cyclo[CH(SiH2)CHCHCHCH] adsorbed on Si/Ti-terminated C54-TiSi2(131) (axes a < b < c) was studied in rev-vdW-DF2 (remark: this method missed its lab check; an adsorbate has partly split; some starts fell apart, so it may be short-lived), where its ΔE_form with SiH₄, CH₄ and H₂ gases as the energy reference equals 3.77 eV.